DFT results

Task: estimate the PET-OMAD-S (machine-learned potential) result for tetragonal ordered GaP0.6Sb0.4 [I-4m2] (remark: without LO-TO splitting).
Answer: highest zone-center phonon 339 cm-1

Task: estimate the DFT-PBEsol result for CsRb2Cl3 [P-3m1] (remark: without LO-TO splitting).
Answer: highest zone-center phonon 149 cm-1

Q: What does MACE-MPA-0 (machine-learned potential) give for orthorhombic LaCo3Pd2 [Cmmm] (-3% uniaxial strain along [010]) (remark: without LO-TO splitting)?
A: The highest zone-center phonon is 235 cm-1.

Task: estimate the SevenNet-0 (machine-learned potential) result for cubic NbAgCu4 [F-43m] (on the lattice of NbRuCu4) (remark: without LO-TO splitting).
Answer: highest zone-center phonon 352 cm-1